formula & case & method & remark & oxygen K-edge absorption threshold shift ΔE relative to the same atom in the absence of the defect [eV] & O K-edge XANES centroid shift (same atom, with defect minus without) [eV] \\
\hline
In-Ga-Zn oxide (amorphous, 1:2:1 metal atomic ratio) & O atom (neighbours Ga at 1.81 Å (which has 4 O), Ga at 1.92 Å (5 O), In at 2.19 Å (6 O); 1.67 Å from the defect) at an O vacancy (charge +2; the missing O was bonded to 3 Ga; nearest metals Ga at 2.0 Å, Ga at 2.1 Å, Ga at 2.2 Å, Zn at 2.7 Å and Zn at 3.1 Å) & r2SCAN with half a core hole & such values missed their lab check; a learned potential made the glass & 0.65 & -0.10 \\
In2O3 in the amorphous state & O atom (of a hydroxyl; neighbours In at 2.25 Å (which has 5 O), In at 2.30 Å (6 O), In at 2.35 Å (6 O); H at 0.996 Å; 1.0 Å from the defect) at interstitial H (charge +1; as a hydroxyl; nearest metals In at 2.6 Å, In at 2.6 Å, In at 2.9 Å, In at 3.0 Å and In at 3.2 Å) & r2SCAN with half a core hole & such values missed their lab check; a learned potential made the glass & 2.00 & 1.65 \\
In-Ga-Zn oxide (amorphous, 2:1:2 metal atomic ratio) & O atom (neighbours Zn at 1.97 Å (which has 4 O), In at 2.13 Å (6 O), Zn at 2.13 Å (4 O), In at 2.15 Å (5 O); 2.89 Å from the defect) at an O vacancy (charge +2; the missing O was bonded to 2 Ga and 1 Zn; nearest metals Zn at 2.1 Å, Ga at 2.3 Å, Ga at 2.8 Å, Zn at 3.1 Å and In at 3.1 Å) & LAK with a full core hole on r2SCAN geometries & such values missed their lab check; a learned potential made the glass & -0.19 & 0.21 \\
InGaZnO4 quenched into the amorphous state at 270 K ps⁻¹ & O atom (neighbours Zn at 1.88 Å (which has 4 O), Zn at 1.92 Å (4 O), Zn at 1.98 Å (4 O), Zn at 2.14 Å (5 O); 3.51 Å from the defect) at an O vacancy (charge 0; the missing O was bonded to 1 In, 1 Ga and 2 Zn; nearest metals Zn at 1.7 Å, Zn at 1.7 Å, Ga at 1.7 Å, In at 2.4 Å and In at 3.4 Å) & r2SCAN with a full core hole & such values missed their lab check; a learned potential made the glass; includes a lasting rearrangement of the glass & -0.28 & 0.12 \\
In-Ga-Zn oxide (amorphous, 4:1:1 metal atomic ratio) & O atom (neighbours Ga at 1.96 Å (which has 4 O), In at 2.11 Å (5 O), In at 2.16 Å (5 O), In at 2.65 Å (6 O); 1.96 Å from the defect) at an O vacancy (charge +2; the missing O was bonded to 3 In and 1 Ga; nearest metals In at 2.2 Å, In at 2.3 Å, In at 2.4 Å, Ga at 2.4 Å and In at 3.1 Å) & LAK with a full core hole on r2SCAN geometries & such values missed their lab check; a learned potential made the glass & -0.44 & -0.40 \\
In-Ga-Zn oxide (amorphous, 1:1:4 metal atomic ratio) & O atom (of a hydroxyl; neighbours Ga at 1.88 Å (which has 4 O), Zn at 2.05 Å (5 O), Zn at 2.24 Å (5 O); H at 1.010 Å; 1.01 Å from the defect) at interstitial H (charge +1; as a hydroxyl; nearest metals Zn at 2.3 Å, Ga at 2.4 Å, Ga at 2.7 Å, Zn at 2.8 Å and Zn at 3.2 Å) & LAK with a full core hole on r2SCAN geometries & such values missed their lab check; a learned potential made the glass; includes a lasting rearrangement of the glass & 1.90 & 1.13 \\
In-Ga-Zn oxide (amorphous, 3:1:2 metal atomic ratio) & O atom (neighbours Zn at 1.89 Å (which has 4 O), Zn at 1.99 Å (5 O), In at 2.15 Å (5 O), In at 2.39 Å (4 O); 3.57 Å from the defect) at an O vacancy (charge 0; the missing O was bonded to 2 In and 1 Ga; nearest metals In at 1.7 Å, In at 1.9 Å, Ga at 2.3 Å, In at 3.3 Å and In at 3.7 Å) & r2SCAN with a full core hole & such values missed their lab check; a learned potential made the glass; it may ionize in a larger cell & -0.13 & 0.05 \\
amorphous In-Ga-Zn oxide (In:Ga:Zn = 4:2:3) & O atom (of a hydroxyl; neighbours Zn at 2.02 Å (which has 5 O), Zn at 2.03 Å (4 O), In at 2.45 Å (6 O); H at 0.973 Å; 0.97 Å from the defect) at interstitial H (charge +1; as a hydroxyl; nearest metals Zn at 2.4 Å, In at 2.5 Å, Zn at 2.5 Å, In at 2.6 Å and In at 2.6 Å) & r2SCAN with a full core hole & such values missed their lab check; a learned potential made the glass & 1.85 & 1.12 \\
In-Ga-Zn oxide (amorphous, 10:1:1 metal atomic ratio) & O atom (neighbours Ga at 1.87 Å (which has 4 O), In at 2.09 Å (5 O), In at 2.10 Å (4 O); 2.35 Å from the defect) at an O vacancy (charge 0; the missing O was bonded to 3 In; nearest metals In at 1.7 Å, In at 2.1 Å, In at 2.1 Å, In at 3.1 Å and In at 3.6 Å) & r2SCAN with half a core hole & such values missed their lab check; a learned potential made the glass & -0.66 & -0.10 \\
amorphous Ga2O3 & O atom (neighbours Ga at 1.87 Å (which has 4 O), Ga at 1.88 Å (5 O), Ga at 1.89 Å (4 O); 2.4 Å from the defect) at an O vacancy (charge 0; the missing O was bonded to 4 Ga; nearest metals Ga at 1.5 Å, Ga at 1.8 Å, Ga at 2.3 Å, Ga at 2.3 Å and Ga at 3.4 Å) & LAK with a full core hole on r2SCAN geometries & such values missed their lab check; a learned potential made the glass & -0.01 & -0.22 \\
In-Ga-Zn oxide (amorphous, 5:1:6 metal atomic ratio) & O atom (neighbours Zn at 1.89 Å (which has 4 O), Zn at 1.91 Å (4 O), Zn at 2.07 Å (3 O), In at 2.21 Å (7 O); 2.88 Å from the defect) at an O vacancy (charge 0; the missing O was bonded to 1 In and 3 Zn; nearest metals In at 1.5 Å, Zn at 1.5 Å, Zn at 2.4 Å, Zn at 2.9 Å and In at 3.5 Å) & r2SCAN with a full core hole & such values missed their lab check; a learned potential made the glass; it may ionize in a larger cell & 0.51 & 0.25 \\
a-In-Ga-O (cation ratio In:Ga = 3:1) & O atom (of a hydroxyl; neighbours Ga at 1.91 Å (which has 4 O), In at 2.22 Å (6 O), In at 2.27 Å (6 O); H at 0.994 Å; 0.99 Å from the defect) at interstitial H (charge +1; as a hydroxyl; nearest metals Ga at 2.3 Å, In at 2.6 Å, In at 2.8 Å, In at 3.0 Å and In at 3.0 Å) & r2SCAN with a full core hole & such values missed their lab check; a learned potential made the glass & 1.76 & 1.15 \\